compound & space group & method & volume-normalized absorption cross section of a small nanosphere in water (400–700 nm) [μm²/μm³] & volume-normalized absorption cross section of a small nanosphere in water (700–1350 nm) [μm²/μm³] \\
\hline
Sr2NiIn2 & C2/m & r2SCAN & 29 & 6.3 \\